Computed values

Q: What does TASK give for Rb3CoH6 [Fm-3m, no. 225] (biaxial ε∥ = +1.2%, (111) plane)?
A: The median energy of the optical transitions is 9.221 eV.

Task: estimate the rev-vdW-DF2 result for ordered Zr0.5Hf0.5SeTe [P2/m, no. 10] (under uniaxial strain of +3% in the [100] direction).
Answer: calculated band gap 0.00 eV

Task: estimate the mBJ result for CoGa2SSe3 [P1, no. 1] (remark: not the ground state; doubtful).
Answer: mean electron mass 2.40 m_e

Q: What does BLYP give for KCN [R3m, no. 160]?
A: The volume is 21.1 Å³/atom.

Task: estimate the DFT (r2SCAN) result for Ga4Al3P2As5 [Imm2, no. 44].
Answer: lattice constant a 3.970 Å, lattice constant b 3.970 Å, lattice constant c 39.23 Å, density 4.278 g/cm³ and mean distance to the nearest neighbour 2.421 Å

Task: estimate the DFT (PBEsol) result for LiGeBiSe3 [P3m1, no. 156].
Answer: elastic constant C13 27.09 GPa, elastic constant C33 64.21 GPa, elastic constant C44 24.25 GPa, Poisson's ratio (Hill average) 0.258, longitudinal speed of sound in a polycrystal 3.540 km/s and transverse speed of sound in a polycrystal 2.022 km/s

Q: What does r2SCAN+SOC give for YbPo [Fm-3m, no. 225] (remark: 4f levels left out)?
A: The calculated smallest direct gap is 1.493 eV.

Task: estimate the SCAN result for Ni2CoSi [F-43m, no. 216].
Answer: density of states within about 0.2 eV of the Fermi level 1.016 states/eV per atom and mean Fermi velocity 1.936 10⁵ m/s

Task: estimate the hybrid DFT (HSE06) result for AgZnBi [C2/m, no. 12] (biaxial ε∥ = +1.2%, (010) plane).
Answer: density of states within about 0.2 eV of the Fermi level 0.210 states/eV per atom, energy relative to the unstrained cell 1.290 meV/atom and mean in-plane stress, positive in tension 0.776 GPa

Q: What does DFT (PBEsol) give for ordered SnS0.4Se0.4Te0.2 [R3m, no. 160] (under an applied pressure of 1 GPa)?
A: The change in volume is -1.724 %.

Q: What does DFT (r2SCAN) give for TaTiSi3C5 [Cm, no. 8]?
A: The density of states within about 0.2 eV of the Fermi level is 0.162 states/eV per atom.

Q: What does PET-OMat-S (machine-learned potential) give for LiPtPd2 [P4/mmm, no. 123] (remark: without LO-TO splitting)?
A: The top optical phonon is 362 cm-1.

Task: estimate the DFT-LDA result for CuHgTlTe3 [Cm, no. 8].
Answer: calculated band gap 0.00 eV

When unstrained SiO2 (phase not stated) is measured, the band gap is 9.0 eV (300 K).
Q: What does DSH give for β-tridymite SiO2 [P63/mmc, no. 194] (+3.6% [1-100]/[0001] shear strain)?
A: The calculated band gap is 10.54 eV.

Q: What does TASK give for ordered Ga0.5Al0.5P0.5As0.5 [Pmm2, no. 25]?
A: The onset of strong absorption (10 per μm) is 3.463 eV, the reflectance at 589 nm is 24.56 %, the refractive index at 589 nm is 2.965, the extinction coefficient at 589 nm is 0.000, the refractive index at 193 nm is 2.214 and the extinction coefficient at 193 nm is 2.779.

Q: What does rVV10 give for CS2 [P42/mnm, no. 136] (remark: doubtful)?
A: The hole mass (harmonic mean over directions) is 1.033 m_e.